When substitutional Bi adjacent to substitutional Al in α-germanium (at the measured lattice, charge 0, C3v symmetry, local vibrational mode: the 2nd highest of 2, mainly a stretch of Bi-Al) is calculated with r2SCAN meta-GGA, the harmonic wavenumber ν̃ is 319 cm⁻¹ and the harmonic frequency calculated in the 64-atom host supercell with one k-point is 308 cm⁻¹.

We ran PBE0-D3(BJ)//ωB97X-D3(BJ) on the gas-phase dissociative electron attachment e⁻ + Mg(OH)(acac) → Mg(acac) + OH⁻ (acac: acetylacetonato) (remark: not checked against measurements) and found that its thermodynamic threshold (T = 0 K) is 3.08 eV.